[r2SCAN+rVV10] clean tungsten (110) surface, reaction HfCp2Me2 → Hf(C5H5)2Me* + Me* (HfCp2Me2 = bis(cyclopentadienyl)dimethylhafnium), 1.13 nm² periodic slab model: Bader charge of the reacting W atom at the transition state = 0.10 e, Bader charge of the reacting Hf atom at the transition state = 1.88 e, Bader charge of the reacting C atom at the transition state = -0.56 e